When Zr₆AgBi₂ (P-62m, hexagonal) is calculated with r2SCAN meta-GGA, the plasma energy ħω_p is 2.81 eV, the RMS Fermi velocity is 3.00 ×10⁵ m/s, the product of resistivity and mean free path is 19.4 ×10⁻¹⁶ Ω m², the ħω_p,min is 1.57 eV, the ωp,max is 4.33 eV and the ρλ product along the best axis is 8.46 ×10⁻¹⁶ Ω m².
We ran r2SCAN meta-GGA on ZnSc₅S₈ (F-43m, cubic) and found that its interband contribution to ε2 at 3 eV is 2.1 and its interband contribution to ε2 at 5 eV is 6.3.
When ZrHSI (R3m) is calculated with r2SCAN + spin-orbit coupling, the magnitude of the valence-band spin splitting is 62 meV and the spin splitting of the conduction band is 9 meV.
We ran r2SCAN+rVV10 shifted to the HSE06 gap on BiCuS₂ (Pnma, orthorhombic) and found that its long-wavelength refractive index is 3.42, its high-frequency dielectric constant is 11.7, its refractive index at a wavelength of 589 nm is 4.55, its optical birefringence (λ → ∞) is 0.073, its birefringence value (Δn) at λ = 589 nm is 0.734 and its direct optical absorption onset E_onset at 1 μm⁻¹ is 1.68 eV.